- orthorhombic Rh₃Zn₃Ga (space group Cmmm, No. 65): r²SCAN unscreened plasma frequency 5.12 eV, Fermi velocity vF (rms) 7.24 ×10⁵ m/s, ρλ 14.4 ×10⁻¹⁶ Ω m², minimum plasma energy ħω_p 4.91 eV, highest plasma frequency ωp in any direction 5.49 eV, best-axis ρλ 12.2 ×10⁻¹⁶ Ω m²
- Ce2S3F (space group Ibam): r²SCAN unscreened plasma frequency 0.33 eV, Fermi velocity vF (rms) 0.21 ×10⁵ m/s, ρλ 110 ×10⁻¹⁶ Ω m², minimum plasma energy ħω_p 0.12 eV, highest plasma frequency ωp in any direction 0.43 eV, best-axis ρλ 69.9 ×10⁻¹⁶ Ω m²
- triclinic Ni₂Rh₃Ir₂ (space group P1̄, No. 2): r²SCAN unscreened plasma frequency 4.67 eV, Fermi velocity vF (rms) 2.89 ×10⁵ m/s, ρλ 7.36 ×10⁻¹⁶ Ω m², minimum plasma energy ħω_p 4.23 eV, highest plasma frequency ωp in any direction 4.99 eV, best-axis ρλ 6.55 ×10⁻¹⁶ Ω m²
- tetragonal YNi₂P₂ (space group I4/mmm, No. 139): r²SCAN unscreened plasma frequency 4.18 eV, Fermi velocity vF (rms) 5.45 ×10⁵ m/s, ρλ 15.9 ×10⁻¹⁶ Ω m², minimum plasma energy ħω_p 3.99 eV, highest plasma frequency ωp in any direction 4.52 eV, best-axis ρλ 13.3 ×10⁻¹⁶ Ω m²
- RuIrO4 (space group Cmmm): r²SCAN unscreened plasma frequency 2.47 eV, Fermi velocity vF (rms) 2.68 ×10⁵ m/s, ρλ 23.7 ×10⁻¹⁶ Ω m², minimum plasma energy ħω_p 1.95 eV, highest plasma frequency ωp in any direction 3.20 eV, best-axis ρλ 16.7 ×10⁻¹⁶ Ω m²
- monoclinic CsFePuS₃ (space group P2₁/m, No. 11): r²SCAN+rVV10 unscreened plasma frequency 0.23 eV, Fermi velocity vF (rms) 0.84 ×10⁵ m/s, ρλ 897 ×10⁻¹⁶ Ω m², minimum plasma energy ħω_p 0.09 eV, highest plasma frequency ωp in any direction 0.28 eV, best-axis ρλ 542 ×10⁻¹⁶ Ω m²
- monoclinic FeCr₂Te₄ (space group C2/m, No. 12): r²SCAN unscreened plasma frequency 1.76 eV, Fermi velocity vF (rms) 3.07 ×10⁵ m/s, ρλ 64.4 ×10⁻¹⁶ Ω m², minimum plasma energy ħω_p 1.57 eV, highest plasma frequency ωp in any direction 1.86 eV, best-axis ρλ 51.0 ×10⁻¹⁶ Ω m²
- hexagonal YNiAl (space group P6̄2m, No. 189): r²SCAN unscreened plasma frequency 4.02 eV, Fermi velocity vF (rms) 3.79 ×10⁵ m/s, ρλ 12.6 ×10⁻¹⁶ Ω m², minimum plasma energy ħω_p 3.30 eV, highest plasma frequency ωp in any direction 5.16 eV, best-axis ρλ 8.18 ×10⁻¹⁶ Ω m²
- Sr2Ni2In3 (space group C2/m): r²SCAN unscreened plasma frequency 3.47 eV, Fermi velocity vF (rms) 4.79 ×10⁵ m/s, ρλ 21.6 ×10⁻¹⁶ Ω m², minimum plasma energy ħω_p 2.77 eV, highest plasma frequency ωp in any direction 4.06 eV, best-axis ρλ 17.2 ×10⁻¹⁶ Ω m²
- trigonal Rb₃Cu₂MnBr₈ (space group P3̄m1, No. 164): r²SCAN+U+rVV10 unscreened plasma frequency 0.64 eV, Fermi velocity vF (rms) 1.38 ×10⁵ m/s, ρλ 182 ×10⁻¹⁶ Ω m², minimum plasma energy ħω_p 0.09 eV, highest plasma frequency ωp in any direction 0.78 eV, best-axis ρλ 122 ×10⁻¹⁶ Ω m²
- trigonal Tl₃Cu₂NiBr₉ (space group P3̄m1, No. 164): r²SCAN+U+rVV10 unscreened plasma frequency 1.74 eV, Fermi velocity vF (rms) 3.50 ×10⁵ m/s, ρλ 63.5 ×10⁻¹⁶ Ω m², minimum plasma energy ħω_p 1.68 eV, highest plasma frequency ωp in any direction 1.77 eV, best-axis ρλ 61.6 ×10⁻¹⁶ Ω m²
- tetragonal Y₂Au₄ZnIn (space group P4/mmm, No. 123): r²SCAN unscreened plasma frequency 6.07 eV, Fermi velocity vF (rms) 8.06 ×10⁵ m/s, ρλ 11.5 ×10⁻¹⁶ Ω m², minimum plasma energy ħω_p 6.01 eV, highest plasma frequency ωp in any direction 6.21 eV, best-axis ρλ 11.1 ×10⁻¹⁶ Ω m²